DFT results

[optB88-vdW//rev-vdW-DF2] splitting of surface-bound N2O into surface-bound NO and N on the ruthenium (0001) surface already carrying 1.9 cyclopentadienyl ligands per square nanometer, A = 1.59 nm² (remark: the same calculation in rev-vdW-DF2 missed its lab check on clean surfaces' barriers): intrinsic activation energy of the surface step, from the adsorbed reactant = 0.14 eV, reverse Ea relative to isolated adsorbed products = 2.15 eV, energy of the activated complex relative to the reactant in the gas phase = -1.35 eV
[optB88-vdW//rev-vdW-DF2] Si3H8(ads) → SiH3SiHSiH3(ads) + H(ads) on Si-terminated tetragonal MoSi2(112), N(CH3)2-precovered at 4.0 nm⁻², A = 1.24 nm² (remark: the same calculation in rev-vdW-DF2 missed its lab check on clean surfaces' barriers): intrinsic activation energy of the surface step, from the adsorbed reactant = 1.26 eV, reverse Ea relative to isolated adsorbed products = 1.33 eV, energy of the activated complex relative to the reactant in the gas phase = 0.65 eV, transition-state destabilization relative to the clean surface, both energies referenced to the gas (positive = less stable) = 0.83 eV
[r2SCAN+rVV10//rev-vdW-DF2] the reaction Cu(Me-amd)* → Cu(CH3NC(CH3)NCH2)* + H* on Al-terminated θ-CuAl2(001) precovered with 21.9 Cu per nm², 1.46 nm² cell, Me-amd: N,N'-dimethylacetamidinate (remark: the same calculation in rev-vdW-DF2 missed its lab check on clean surfaces' barriers; the surface itself rearranges; the layer rearranges into a lower form than its reference; an adsorbed state may be short-lived; the layer has a lower arrangement that the search missed; counts from the reactant's rearranged layer; the top may be too high, as its layer is in a higher form than the reactant's; the layer is metastable): intrinsic activation energy of the surface step, from the adsorbed reactant = 1.10 eV
[rev-vdW-DF2] dissociation of adsorbed MoOF4 into adsorbed MoF4 and O on H-precovered Mo(110) (10.7 H atoms per nm²), A = 1.12 nm² (remark: this method missed its lab check on clean surfaces' barriers): intrinsic activation energy of the surface step, from the adsorbed reactant = 0.26 eV, energy of the activated complex relative to the reactant in the gas phase = -2.69 eV, transition-state destabilization relative to the clean surface, both energies referenced to the gas (positive = less stable) = 0.78 eV
[RPBE//rev-vdW-DF2] the reaction ZrCpCl3* → ZrCl3* + (Cp)* on Si-terminated ZrSi2(021) (axes c < a < b) (remark: the reactant is unbound in this method, so this means little): intrinsic activation energy of the surface step, from the adsorbed reactant = 1.56 eV
[RPBE//rev-vdW-DF2] CH2CH(ads) → CH2(ads) + CH(ads) on ScSi(010) (Sc/Si termination, cell axes c < a < b): intrinsic activation energy of the surface step, from the adsorbed reactant = 1.96 eV
[r2SCAN+rVV10//rev-vdW-DF2] the reaction Ir(cyclo[C(CH2)CHCHCHCH])(cod)* → Ir(cod)* + cyclo[C(CH2)CHCHCHCH]* on Ir(100), cod: 1,5-cyclooctadiene (remark: the same calculation in rev-vdW-DF2 missed its lab check; an adsorbate's ring lies on the surface, and has nearly left its metal): intrinsic activation energy of the surface step, from the adsorbed reactant = 0.59 eV
[r2SCAN+rVV10//rev-vdW-DF2] the reaction Al(CH3)2Cl* → Al(CH3)Cl* + CH3* on Al/Ni-terminated NiAl(110) precovered with 2.4 acac per nm², 1.64 nm² cell, acac: acetylacetonate (remark: the same calculation in rev-vdW-DF2 missed its lab check on clean surfaces' barriers; the saddle has no imaginary mode on a rigid slab): intrinsic activation energy of the surface step, from the adsorbed reactant = 0.52 eV, energy of the activated complex relative to the reactant in the gas phase = -0.72 eV
[rev-vdW-DF2] the reaction CH2C(O)CHC(O)O* → CH2C(O)CHCO* + O* on Pt(111) (remark: this method missed its lab check): intrinsic activation energy of the surface step, from the adsorbed reactant = 1.23 eV
[optB88-vdW//rev-vdW-DF2] reaction Ni(dmap)2* → Ni(dmap)* + dmap* on Ni/Si-terminated NiSi(111) precovered with 2.6 N(CH3)2 per nm², 1.54 nm² cell, dmap: 1-dimethylamino-2-propoxide (remark: the same calculation in rev-vdW-DF2 missed its lab check on clean surfaces' barriers; the layer rearranges into a higher form than its reference, and a lower one may exist): intrinsic activation energy of the surface step, from the adsorbed reactant = 0.15 eV
[optB88-vdW//rev-vdW-DF2] the reaction Ti(CH3CH(CH3)O)(CH3C(CH3)O)* → Ti(CH3CH(CH3)O)* + CH3C(CH3)O* on Si/Ti-terminated Ti5Si3(0001) (remark: the same calculation in rev-vdW-DF2 missed its lab check; the program warned about an electronic state; the saddle has no imaginary mode on a rigid slab): intrinsic activation energy of the surface step, from the adsorbed reactant = 0.52 eV
[optB88-vdW//rev-vdW-DF2] CH3N(C)CHCH(O)N(CH3)CH3* → CH3N(C)CHCH(O)N(CH2)CH3* + H* on Co(0001) (remark: the same calculation in rev-vdW-DF2 missed its lab check): intrinsic activation energy of the surface step, from the adsorbed reactant = 1.08 eV
[rev-vdW-DF2] RuF5* dissociation to RuF4* + F* over Al-precovered, Al-terminated RuAl(100) (14.9 adatoms/nm²), A = 1.07 nm² (remark: this method missed its lab check on clean surfaces' barriers; the surface itself rearranges; it may split as it lands; the layer is metastable; further bonds break past the saddle): intrinsic activation energy of the surface step, from the adsorbed reactant = 0.02 eV
[r2SCAN+rVV10//rev-vdW-DF2] the reaction Pt(CH3)2(CO)2* → Pt(CH2)(CH3)(CO)2* + H* on Si-terminated PtSi(011) (axes b < a < c) precovered with 5.7 I per nm², 1.58 nm² cell (remark: the same calculation in rev-vdW-DF2 missed its lab check on clean surfaces' barriers; the surface itself rearranges): intrinsic activation energy of the surface step, from the adsorbed reactant = 2.55 eV, energy of the activated complex relative to the reactant in the gas phase = 2.02 eV
[rev-vdW-DF2] the reaction Mo(Cp)* → Mo* + (Cp)* on Si-terminated Mo5Si3(110) (remark: this method missed its lab check; the saddle has no imaginary mode on a rigid slab; a much lower path may exist): intrinsic activation energy of the surface step, from the adsorbed reactant = 3.09 eV
[rev-vdW-DF2] CHCHCCO* dissociation into CHCHC* and CO* on Rh(100) (remark: this method missed its lab check): intrinsic activation energy of the surface step, from the adsorbed reactant = 0.55 eV
[rev-vdW-DF2] Ni(CO)4* → Ni(CO)3* + CO* on NiSi2(111) with Si termination and a N(CH3)2 precoverage of 2.6 per nm², A = 1.15 nm² (remark: this method missed its lab check on clean surfaces' barriers; an adsorbed state may be short-lived): intrinsic activation energy of the surface step, from the adsorbed reactant = 0.96 eV
[RPBE//rev-vdW-DF2] reaction AlH(MeCp)* → Al(MeCp)* + H* on Al-terminated D023-ZrAl3(110): intrinsic activation energy of the surface step, from the adsorbed reactant = 0.09 eV
[r2SCAN+rVV10//rev-vdW-DF2] the reaction AlH2(hfac)* → AlH(hfac)* + H* on Al/Cu-terminated η2-CuAl(001) (axes b < c < a), hfac: hexafluoroacetylacetonate (remark: the same calculation in rev-vdW-DF2 missed its lab check): intrinsic activation energy of the surface step, from the adsorbed reactant = 0.78 eV, energy of the activated complex relative to the reactant in the gas phase = -2.90 eV
[optB88-vdW//rev-vdW-DF2] reaction TiO(CH3CH(CH3)O)3* → TiO(CH3CH(CH3)O)2* + CH3CH(CH3)O* on N/Ti-terminated TiN(100) (remark: the same calculation in rev-vdW-DF2 missed its lab check): intrinsic activation energy of the surface step, from the adsorbed reactant = 1.42 eV
[RPBE//rev-vdW-DF2] reaction Si3H8* → SiH3SiH2SiH2* + H* on Si-terminated CoSi2(111) precovered with 3.6 CO per nm², A = 1.12 nm² (remark: the reactant is unbound in this method, so this means little): intrinsic activation energy of the surface step, from the adsorbed reactant = 0.89 eV
[optB88-vdW//rev-vdW-DF2] reaction Ta(CH3)3Cl2* → Ta(CH2)(CH3)2Cl2* + H* on Si-terminated TaSi2(10-12) precovered with 3.9 N(CH3)2 per nm², A = 1.53 nm² (remark: the same calculation in rev-vdW-DF2 missed its lab check on clean surfaces' barriers; the surface itself rearranges; the layer rearranges into a higher form than its reference, and a lower one may exist; getting through the layer probably has a higher barrier): intrinsic activation energy of the surface step, from the adsorbed reactant = 1.93 eV, energy of the activated complex relative to the reactant in the gas phase = 1.25 eV
[r2SCAN+rVV10//rev-vdW-DF2] surface reaction SiIOCH(CH3)2_ads → SiOCH(CH3)2_ads + I_ads on C54-type TiSi2(131) terminated by both Si and Ti atoms (axis convention a < b < c) (remark: the same calculation in rev-vdW-DF2 missed its lab check): intrinsic activation energy of the surface step, from the adsorbed reactant = 0.07 eV
[RPBE//rev-vdW-DF2] CH2CC(a) → CHCC(a) + H(a) on HfN(100)-Hf/N: intrinsic activation energy of the surface step, from the adsorbed reactant = 1.44 eV